At the HSE level, Ag3 Ni2 Zr1 (space group P6/mmm, #191) shows a density of states within about 0.2 eV of the Fermi level of 0.453 states/eV per atom. At the rVV10 level, cobalt monoboride (space group Pnma, #62) (+3% [001]/[010] shear strain) shows a density of states within about 0.2 eV of the Fermi level of 0.267 states/eV per atom, an energy relative to the unstrained cell of 4.477 meV/atom and a shear stress of 6.090 GPa. At the HSE level, Al1 Cd4 In1 Si2 Sr2 (space group C2, #5) (external pressure of 1.5 GPa) shows a density of states within about 0.2 eV of the Fermi level of 0.189 states/eV per atom. According to r²SCAN, YCu3B2 (space group P6/mmm) has a density of states within about 0.2 eV of the Fermi level of 0.466 states/eV per atom, a Drude plasma energy (mean over directions) of 6.216 eV, a Drude plasma energy (in the basal plane) of 5.732 eV, a Drude plasma energy (along c) of 7.086 eV, a resistivity times mean free path, ρλ (mean over directions) of 8.411 10⁻¹⁶ Ω m² and a resistivity times mean free path, ρλ (in the basal plane) of 9.188 10⁻¹⁶ Ω m². According to BEEF-vdW, Ag2 In1 Sb2 Sn1 (space group R3m, #160) (uniaxial strain ∥ [0001]: -1.5%) has a density of states within about 0.2 eV of the Fermi level of 0.438 states/eV per atom, an energy relative to the unstrained cell of 0.191 meV/atom and a uniaxial stress, positive in tension of -0.299 GPa. At the r²SCAN level, LaRu2SiAs (space group I4mm) shows a density of states within about 0.2 eV of the Fermi level of 0.425 states/eV per atom. According to DFT-LDA, C1 N3 Ti4 (space group I4/mmm, #139) (in the Zr4CN3 lattice) has a density of states within about 0.2 eV of the Fermi level of 0.422 states/eV per atom. According to GGA-PBEsol, Ag2CuSbS4 (space group I-42m) has a density of states within about 0.2 eV of the Fermi level of 0.163 states/eV per atom, a shear modulus (Hill average) of 18.37 GPa, a Young's modulus (Hill average) of 50.56 GPa, an elastic constant C11 of 79.32 GPa, an elastic constant C12 of 58.34 GPa and an elastic constant C13 of 62.89 GPa. According to LDA (VWN), C2 Zr3 (space group R-3m, #166) has a density of states within about 0.2 eV of the Fermi level of 0.433 states/eV per atom. According to HSE12s, Co1 Ir2 Ta1 (space group I-4m2, #119) has a density of states within about 0.2 eV of the Fermi level of 0.480 states/eV per atom and a mean Fermi velocity of 3.936 10⁵ m/s. At the HSE06+D3(BJ) level, Pt2 Se6 Sn1 (space group P-3m1, #164) ((0001)-plane biaxial strain: +0.5%) shows a density of states within about 0.2 eV of the Fermi level of 0.083 states/eV per atom, an energy relative to the unstrained cell of 0.629 meV/atom and a mean in-plane stress, positive in tension of 0.908 GPa. At the HSE level, Pt2Mo-type VNi2 shows a density of states within about 0.2 eV of the Fermi level of 0.584 states/eV per atom and a mean Fermi velocity of 5.135 10⁵ m/s. At the HSE level, ScCu2Si2 (space group I4/mmm) shows a density of states within about 0.2 eV of the Fermi level of 0.171 states/eV per atom. According to r²SCAN, C4 Si2 Ti1 V1 (space group P3m1, #156) (in the WTiSi2C4 lattice) has a density of states within about 0.2 eV of the Fermi level of 0.296 states/eV per atom. At the r²SCAN+SOC level, TiW4 (space group R-3m) (on the lattice of TiTa4) shows a density of states within about 0.2 eV of the Fermi level of 0.611 states/eV per atom. At the rSCAN level, cupric oxide (space group P42/mmc, #131) (uniaxial strain ∥ [100]: -2.4%) shows a density of states within about 0.2 eV of the Fermi level of 0.556 states/eV per atom and a mean Fermi velocity of 2.947 10⁵ m/s.